Br_Ir defect 1.8 Å below the Ir(100) surface, Br moves off-site on relaxation; r²SCAN+rVV10 on rescaled rev-vdW-DF2 geometries (remark: the same calculation in rev-vdW-DF2 missed its lab check on pure metals; the real surface reconstructs, unlike this one; metastable, as the impurity lies over 1 eV lower away from the site); incorporation energy of Br in place of Ir (Br supplied by gaseous HBr minus ½ H2, displaced atom going to crystalline Ir): 4.05 eV; ΔE_seg (this site minus the equivalent site at 3.8 Å depth): -1.19 eV
one hydrogen atom incorporated on the silicon sublattice of NiSi at 2.5 Å below the Ni/Si-terminated (111) face, axes b < a < c, H sits at the side of the vacancy, whose formation is included; rev-vdW-DF2 (remark: this method missed its lab check on pure metals); substitution energy (H taken from gaseous ½ H2, Si returned to solid Si): 1.88 eV; ΔE_seg (this site minus the equivalent site at 4.9 Å depth): 0.21 eV
Br-doped Ru(0001) (one substitutional Br in the topmost layer), Br moves off-site on relaxation; RPBE on rescaled rev-vdW-DF2 geometries (remark: the same calculation in rev-vdW-DF2 missed its lab check on pure metals); incorporation energy of Br in place of Ru (Br supplied by gaseous HBr minus ½ H2, displaced atom going to crystalline Ru): -0.15 eV; ΔE_seg (this site minus the equivalent site at 4.2 Å depth): -4.89 eV
Zn_Ta defect 2.2 Å below the Ta(110) surface; BEEF-vdW on rescaled rev-vdW-DF2 geometries (remark: the same calculation in rev-vdW-DF2 missed its lab check on pure metals); Zn_Ta defect formation energy with chemical potentials from solid Zn and solid Ta: 0.75 eV; ΔE_seg (this site minus the equivalent site at 4.6 Å depth): 0.30 eV
Ta_Nb defect 2.2 Å below the Nb(110) surface; rev-vdW-DF2 (remark: this method missed its lab check on pure metals); Ta_Nb defect formation energy with chemical potentials from solid Ta and solid Nb: -0.04 eV; ΔE_seg (this site minus the equivalent site at 4.6 Å depth): -0.02 eV
Ni substituting for one Ti atom at a depth of 4.0 Å in Al-terminated Al3Ti(110); BEEF-vdW on rescaled rev-vdW-DF2 geometries (remark: the same calculation in rev-vdW-DF2 missed its lab check on pure metals); formation energy of substitutional Ni with respect to elemental solid Ti and ferromagnetic bulk Ni: 0.78 eV
N_Si defect 3.4 Å beneath the Si/Ti-terminated (210) surface of TiSi, axes b < c < a, N relaxes off the site; RPBE on rescaled rev-vdW-DF2 geometries (remark: the same calculation in rev-vdW-DF2 missed its lab check on pure metals); substitution energy E_sub with NH3 gas minus 3/2 H2 as the N reservoir and solid Si as the Si reservoir: 1.49 eV; ΔE_seg (this site minus the equivalent site at 5.0 Å depth): -0.33 eV
Sb-doped Cu(111) (one substitutional Sb in the topmost layer); BEEF-vdW on rescaled rev-vdW-DF2 geometries (remark: the same calculation in rev-vdW-DF2 missed its lab check on pure metals); substitution energy E_sub with SbH3 gas minus 3/2 H2 as the Sb reservoir and solid Cu as the Cu reservoir: -2.18 eV; ΔE_seg (this site minus the equivalent site at 4.1 Å depth): -1.45 eV
Ga_Mo defect at a depth of 4.6 Å in Mo/Si-terminated tetragonal MoSi2(110); BEEF-vdW on rescaled rev-vdW-DF2 geometries (remark: the same calculation in rev-vdW-DF2 missed its lab check on pure metals); substitution energy E_sub with GaH3 gas minus 3/2 H2 as the Ga reservoir and solid Mo as the Mo reservoir: 2.89 eV
O substituting for one Nb atom at a depth of 4.1 Å in Si-terminated NbSi2(10-12), O moves off-site on relaxation; BEEF-vdW on rescaled rev-vdW-DF2 geometries (remark: the same calculation in rev-vdW-DF2 missed its lab check on pure metals); incorporation energy of O in place of Nb (vs. gaseous H2O less H2 for O, crystalline Nb for the removed atom): 4.39 eV
substitutional Ni at a lattice site 0.7 Å below the stepped Mo(321) surface; BEEF-vdW on rescaled rev-vdW-DF2 geometries (remark: the same calculation in rev-vdW-DF2 missed its lab check on pure metals); formation energy of substitutional Ni with respect to elemental solid Mo and ferromagnetic bulk Ni: -0.01 eV; ΔE_seg (this site minus the equivalent site at 4.0 Å depth): -0.83 eV
Mg in place of one Si atom 0.4 Å below the Si-terminated TaSi2(10-12) surface; BEEF-vdW on rescaled rev-vdW-DF2 geometries (remark: the same calculation in rev-vdW-DF2 missed its lab check on pure metals); Mg_Si defect formation energy with chemical potentials from solid Mg and solid Si: 0.49 eV; ΔE_seg (this site minus the equivalent site at 4.2 Å depth): -1.11 eV
Sn_Al defect 4.2 Å beneath the Al/Ni-terminated (110) surface of NiAl; RPBE on rescaled rev-vdW-DF2 geometries (remark: the same calculation in rev-vdW-DF2 missed its lab check on pure metals); energy change on replacing one aluminum atom with tin (source: solid α-tin, sink: solid aluminum): 1.66 eV
Pd in place of one Ti atom 1.8 Å below the Si-terminated C54-TiSi2(111) surface, axes a < b < c; r²SCAN+rVV10 on rescaled rev-vdW-DF2 geometries (remark: the same calculation in rev-vdW-DF2 missed its lab check on pure metals; the clean surface is partly reconstructed); Pd_Ti defect formation energy with chemical potentials from solid Pd and solid Ti: 1.43 eV; ΔE_seg (this site minus the equivalent site at 4.7 Å depth): -0.38 eV
one Sb atom replacing one Si atom 5.1 Å under the Si-terminated (011) face of PtSi, axis convention b < a < c; BEEF-vdW on rescaled rev-vdW-DF2 geometries (remark: the same calculation in rev-vdW-DF2 missed its lab check on pure metals); substitution energy E_sub with SbH3 gas minus 3/2 H2 as the Sb reservoir and solid Si as the Si reservoir: 0.14 eV
Br_Al defect 4.9 Å beneath the Al/Sc-terminated (111) surface of Al3Sc; rev-vdW-DF2 (remark: this method missed its lab check on pure metals); incorporation energy of Br in place of Al (Br supplied by gaseous HBr minus ½ H2, displaced atom going to crystalline Al): 1.53 eV